{"formula": "free-standing monolayer 1H-MoS2 at 2% biaxial tension with two S vacancies, one in each face and as close as possible, plus one adsorbed W atom", "xc": "HSE06+rVV10 on r2SCAN+rVV10 geometries", "remark": "the same calculation in r2SCAN+rVV10 missed its lab check", "binding energy (at its deepest site, against the free atom, positive if bound) [eV]": 6.05, "energy relative to the free atom (at the transition state for passing through) [eV]": -4.02, "energy relative to an adatom on the pristine sheet (at its deepest site) [eV]": -1.73, "energy relative to an adatom on the pristine sheet (at the transition state for passing through) [eV]": 0.30}
{"formula": "one Ga atom on free-standing pristine monolayer 1H-MoTe2", "xc": "r2SCAN+rVV10", "remark": "this method missed its lab check", "binding energy (at its deepest site, against the free atom, positive if bound) [eV]": 1.39, "energy relative to the free atom (at the transition state for passing through) [eV]": 0.70, "energy relative to bulk Ga (at its deepest site) [eV]": 1.65, "energy relative to bulk Ga (at the transition state for passing through) [eV]": 3.73}
{"formula": "Al2 Cu1", "sg": "I4/mcm", "case": "interstitial O paired with Mo substituting for Al, θ phase, 96-atom host supercell", "xc": "PBEsol on rescaled r2SCAN geometries", "remark": "not checked against measurements; the interaction reaches far, so further shells and periodic images may matter", "binding energy (of the most stable configuration found, positive if they attract) [eV]": 0.192}
{"formula": "Cu", "sg": "Fm-3m", "case": "pair of F atoms, each substituting for Cu,, 108-site supercell, 2.45 Å apart, on lattice sites 2.53 Å apart, sharing no host neighbours", "xc": "RPBE on rescaled r2SCAN geometries", "remark": "the same calculation in r2SCAN missed its lab check on indium's pairs in Cu and Ag", "binding energy (positive if they attract) [eV]": 0.469}
{"formula": "one Zn adatom on unsupported graphene with a hexagonal hexavacancy, one whole carbon ring taken out", "xc": "HSE06+rVV10 on r2SCAN+rVV10 geometries", "remark": "the same calculation in r2SCAN+rVV10 missed its lab check", "binding energy (at its deepest site, against the free atom, positive if bound) [eV]": 3.75, "energy relative to an adatom on the pristine sheet (at its deepest site) [eV]": -3.60}
{"formula": "one Li atom on a free-standing pristine PtSe2 monolayer with the octahedral 1T structure", "xc": "HSE06+rVV10 on r2SCAN+rVV10 geometries", "remark": "the same calculation in r2SCAN+rVV10 missed its lab check", "binding energy (at its deepest site, against the free atom, positive if bound) [eV]": 2.00, "energy relative to the free atom (at the transition state for passing through) [eV]": -0.19}
{"formula": "single K atom on freestanding 1H-MoTe2 monolayer with an Te divacancy formed by removing the top and bottom Te atoms of one column", "xc": "HSE06+rVV10 on r2SCAN+rVV10 geometries", "remark": "the same calculation in r2SCAN+rVV10 missed its lab check", "binding energy (at its deepest site, against the free atom, positive if bound) [eV]": 2.62, "energy relative to an adatom on the pristine sheet (at its deepest site) [eV]": -1.06}
{"formula": "isolated Cu atom on suspended single-layer h-BN containing a hexavacancy (one hexagonal ring removed)", "xc": "rev-vdW-DF2 on r2SCAN+rVV10 geometries", "remark": "the same calculation in r2SCAN+rVV10 missed its lab check", "binding energy (at its deepest site, against the free atom, positive if bound) [eV]": 3.80, "energy relative to an adatom on the pristine sheet (at its deepest site) [eV]": -3.45}
{"formula": "Al", "sg": "Fm-3m", "case": "interstitial O paired with Mg substituting for Al, supercell size: 108 sites", "xc": "RPBE on rescaled r2SCAN geometries", "remark": "not checked against measurements; takes r2SCAN's k-mesh correction, which is too large for this functional", "binding energy (of the most stable configuration found, positive if they attract) [eV]": 0.214}
{"formula": "one Ru adatom on free-standing monolayer 1T-PtSe2 with one Pt vacancy", "xc": "RPBE on r2SCAN+rVV10 geometries", "remark": "the same calculation in r2SCAN+rVV10 missed its lab check; a much deeper state that heals the lattice may be missing; a lower state that displaces an atom of the sheet isn't counted", "binding energy (at its deepest site, against the free atom, positive if bound) [eV]": 5.55, "energy relative to an adatom on the pristine sheet (at its deepest site) [eV]": -2.96}
{"formula": "one Bi atom on free-standing monolayer 1T-PtSe2 with two Se vacancies, one in each face and as close as they can be", "xc": "HSE06+rVV10 on r2SCAN+rVV10 geometries", "remark": "the same calculation in r2SCAN+rVV10 missed its lab check; may not be converged", "binding energy (at its deepest site, against the free atom, positive if bound) [eV]": 4.24, "energy relative to the free atom (at the transition state for passing through) [eV]": -2.47, "energy relative to an adatom on the pristine sheet (at its deepest site) [eV]": -3.21, "energy relative to an adatom on the pristine sheet (at the transition state for passing through) [eV]": -1.45}
{"formula": "one Re atom on a free-standing pristine PtS2 monolayer with the octahedral 1T structure", "xc": "rev-vdW-DF2 on r2SCAN+rVV10 geometries", "remark": "the same calculation in r2SCAN+rVV10 missed its lab check; may not be converged; a second code binds it more weakly", "binding energy (at its deepest site, against the free atom, positive if bound) [eV]": 5.26, "energy relative to the free atom (at the transition state for passing through) [eV]": -3.66}
{"formula": "single Sc atom on unsupported monolayer hexagonal BN with a six-atom ring hole passivated by 6 H, one per rim atom", "xc": "rev-vdW-DF2 on r2SCAN+rVV10 geometries", "remark": "the same calculation in r2SCAN+rVV10 missed its lab check", "binding energy (at its deepest site, against the free atom, positive if bound) [eV]": 0.78, "energy relative to the free atom (at the transition state for passing through) [eV]": -0.28, "energy relative to an adatom on the pristine sheet (at its deepest site) [eV]": -0.25, "energy relative to an adatom on the pristine sheet (at the transition state for passing through) [eV]": 0.26}
{"formula": "one Pd adatom on free-standing graphene containing a V3 triple vacancy", "xc": "r2SCAN+rVV10", "remark": "this method missed its lab check", "binding energy (at its deepest site, against the free atom, positive if bound) [eV]": 6.12, "energy relative to bulk Pd (at its deepest site) [eV]": -1.69, "energy relative to an adatom on the pristine sheet (at its deepest site) [eV]": -4.61}
{"formula": "lone K atom on free-standing graphene with a 4-vacancy cluster comprising one C site and its three adjacent sites", "xc": "rev-vdW-DF2 on r2SCAN+rVV10 geometries", "remark": "the same calculation in r2SCAN+rVV10 missed its lab check", "binding energy (at its deepest site, against the free atom, positive if bound) [eV]": 2.80, "energy relative to the free atom (at the transition state for passing through) [eV]": 0.39, "energy relative to an adatom on the pristine sheet (at its deepest site) [eV]": -1.55, "energy relative to an adatom on the pristine sheet (at the transition state for passing through) [eV]": 1.63}
{"formula": "single Sr atom on freestanding pristine monolayer 1H-TaS2", "xc": "r2SCAN+rVV10 on rev-vdW-DF2 geometries", "remark": "this method missed its lab check; noisy, as this method makes the sheet falsely magnetic", "binding energy (at its deepest site, against the free atom, positive if bound) [eV]": 5.00, "energy relative to the free atom (at the transition state for passing through) [eV]": 1.80}
{"formula": "single Pb atom on free-standing graphene with an N-doped divacancy (4 rim C atoms replaced by N)", "xc": "r2SCAN+rVV10", "remark": "this method missed its lab check", "binding energy (at its deepest site, against the free atom, positive if bound) [eV]": 4.70, "energy relative to the free atom (at the transition state for passing through) [eV]": 0.29, "energy relative to bulk Pb (at its deepest site) [eV]": -1.60, "energy relative to bulk Pb (at the transition state for passing through) [eV]": 3.39, "energy relative to an adatom on the pristine sheet (at its deepest site) [eV]": -4.23, "energy relative to an adatom on the pristine sheet (at the transition state for passing through) [eV]": 0.76}
{"formula": "Ag adatom on a free-standing 1T-TiS2 monolayer with a nearest-neighbour S divacancy across the layer, one vacancy in the top and one in the bottom face", "xc": "HSE06+rVV10 on r2SCAN+rVV10 geometries", "remark": "the same calculation in r2SCAN+rVV10 missed its lab check; the empty opening is metastable", "binding energy (at its deepest site, against the free atom, positive if bound) [eV]": 2.31, "energy relative to the free atom (at the transition state for passing through) [eV]": -1.10, "energy relative to an adatom on the pristine sheet (at its deepest site) [eV]": -0.43, "energy relative to an adatom on the pristine sheet (at the transition state for passing through) [eV]": 0.77}
{"formula": "one Al atom on free-standing monolayer 1H-MoS2 with Nb in place of one Mo", "xc": "rev-vdW-DF2 on r2SCAN+rVV10 geometries", "remark": "the same calculation in r2SCAN+rVV10 missed its lab check", "binding energy (at its deepest site, against the free atom, positive if bound) [eV]": 3.45, "energy relative to the free atom (at the transition state for passing through) [eV]": 1.74, "energy relative to an adatom on the pristine sheet (at its deepest site) [eV]": -1.95, "energy relative to an adatom on the pristine sheet (at the transition state for passing through) [eV]": 3.23}
{"formula": "single Pt atom on freestanding monolayer 1H-WSe2 with a V_W defect", "xc": "HSE06+rVV10 on r2SCAN+rVV10 geometries", "remark": "the same calculation in r2SCAN+rVV10 missed its lab check", "binding energy (at its deepest site, against the free atom, positive if bound) [eV]": 8.35, "energy relative to the free atom (at the transition state for passing through) [eV]": -8.20, "energy relative to an adatom on the pristine sheet (at its deepest site) [eV]": -5.77, "energy relative to an adatom on the pristine sheet (at the transition state for passing through) [eV]": -5.62}
{"formula": "one Ni atom on free-standing pristine monolayer 1H-MoS2", "xc": "RPBE on r2SCAN+rVV10 geometries", "remark": "the same calculation in r2SCAN+rVV10 missed its lab check", "binding energy (at its deepest site, against the free atom, positive if bound) [eV]": 2.65, "energy relative to the free atom (at the transition state for passing through) [eV]": 1.20}
{"formula": "Y (single atom) / free-standing pristine 1L GaS", "xc": "HSE06+rVV10 on r2SCAN+rVV10 geometries", "remark": "the same calculation in r2SCAN+rVV10 missed its lab check; a lower state that displaces an atom of the sheet isn't counted", "binding energy (at its deepest site, against the free atom, positive if bound) [eV]": 2.78}
{"formula": "one Pt atom on free-standing pristine graphene", "xc": "r2SCAN+rVV10", "remark": "this method missed its lab check", "binding energy (at its deepest site, against the free atom, positive if bound) [eV]": 1.75, "energy relative to the free atom (at the transition state for passing through) [eV]": 7.37, "energy relative to bulk Pt (at its deepest site) [eV]": 4.36, "energy relative to bulk Pt (at the transition state for passing through) [eV]": 13.48}
{"formula": "Ti adatom on free-standing 1H-MoSe2 monolayer with a MoSe_3 vacancy cut from the upper face, one Mo removed with three of its Se neighbours", "xc": "HSE06+rVV10 on r2SCAN+rVV10 geometries", "remark": "the same calculation in r2SCAN+rVV10 missed its lab check", "binding energy (at its deepest site, against the free atom, positive if bound) [eV]": 6.34, "energy relative to the free atom (at the transition state for passing through) [eV]": -5.71, "energy relative to an adatom on the pristine sheet (at its deepest site) [eV]": -4.48, "energy relative to an adatom on the pristine sheet (at the transition state for passing through) [eV]": -3.85}
{"formula": "one Co atom on free-standing monolayer h-BN with a 21.8° tilt boundary of pentagons and heptagons, with N-N bonds", "xc": "r2SCAN+rVV10", "remark": "this method missed its lab check", "binding energy (at its deepest site, against the free atom, positive if bound) [eV]": 1.64, "energy relative to bulk Co (at its deepest site) [eV]": 3.26, "energy relative to an adatom on the pristine sheet (at its deepest site) [eV]": -0.88}
{"formula": "single Pd atom on freestanding pristine monolayer 1H-NbS2", "xc": "rev-vdW-DF2", "remark": "the same calculation in r2SCAN+rVV10 missed its lab check", "binding energy (at its deepest site, against the free atom, positive if bound) [eV]": 3.31, "energy relative to the free atom (at the transition state for passing through) [eV]": -0.39, "energy relative to bulk Pd (at its deepest site) [eV]": 0.71, "energy relative to bulk Pd (at the transition state for passing through) [eV]": 3.63}
{"formula": "one Na atom on free-standing intact monolayer h-BN under 2% biaxial tension", "xc": "r2SCAN+rVV10", "remark": "this method missed its lab check", "binding energy (at its deepest site, against the free atom, positive if bound) [eV]": 0.14, "energy relative to the free atom (at the transition state for passing through) [eV]": 8.98, "energy relative to bulk Na (at its deepest site) [eV]": 0.99, "energy relative to bulk Na (at the transition state for passing through) [eV]": 10.11}
{"formula": "one Re atom on free-standing monolayer h-BN with a divacancy", "xc": "rev-vdW-DF2 on r2SCAN+rVV10 geometries", "remark": "the same calculation in r2SCAN+rVV10 missed its lab check; a second code binds it more weakly", "binding energy (at its deepest site, against the free atom, positive if bound) [eV]": 8.71, "energy relative to the free atom (at the transition state for passing through) [eV]": -7.56}
{"formula": "one Pt atom on a free-standing pristine PtS2 monolayer with the octahedral 1T structure", "xc": "rev-vdW-DF2 on r2SCAN+rVV10 geometries", "remark": "the same calculation in r2SCAN+rVV10 missed its lab check", "binding energy (at its deepest site, against the free atom, positive if bound) [eV]": 3.48, "energy relative to the free atom (at the transition state for passing through) [eV]": -0.48}
{"formula": "single Ni atom on suspended pristine single-layer 1H-WSe2, 2% biaxial tension applied", "xc": "r2SCAN+rVV10", "remark": "this method missed its lab check", "binding energy (at its deepest site, against the free atom, positive if bound) [eV]": 2.97, "energy relative to the free atom (at the transition state for passing through) [eV]": -1.86, "energy relative to bulk Ni (at its deepest site) [eV]": 1.88, "energy relative to bulk Ni (at the transition state for passing through) [eV]": 2.99}
{"formula": "single Ta atom on freestanding 1H-MoSe2 monolayer with an Se divacancy formed by removing the top and bottom Se atoms of one column", "xc": "HSE06+rVV10 on r2SCAN+rVV10 geometries", "remark": "the same calculation in r2SCAN+rVV10 missed its lab check", "binding energy (at its deepest site, against the free atom, positive if bound) [eV]": 6.96, "energy relative to the free atom (at the transition state for passing through) [eV]": -5.19, "energy relative to an adatom on the pristine sheet (at its deepest site) [eV]": -4.57, "energy relative to an adatom on the pristine sheet (at the transition state for passing through) [eV]": -2.80}
{"formula": "single Nb atom on suspended graphene with a one-ring pore (six C atoms removed) and O substituted at its 6 rim sites", "xc": "HSE06+rVV10 on r2SCAN+rVV10 geometries", "remark": "the same calculation in r2SCAN+rVV10 missed its lab check", "binding energy (at its deepest site, against the free atom, positive if bound) [eV]": 1.55, "energy relative to an adatom on the pristine sheet (at its deepest site) [eV]": -0.35}